## Ru(cyclo-CH2CHCHCHCHCH)(CO)3* → Ru(CO)3* + cyclo-CH2CHCHCHCHCH* on Ru(10-15)
RPBE//rev-vdW-DF2 results
reaction barrier measured from the adsorbed reactant: 0.21 eV

## dissociation of adsorbed SiI3 into adsorbed SiI2 and I on Mo(110)
optB88-vdW//rev-vdW-DF2 results
remark: the same calculation in rev-vdW-DF2 missed its lab check; a reactant or product has no intact minimum; further bonds break past the saddle
reaction barrier measured from the adsorbed reactant: 0.00 eV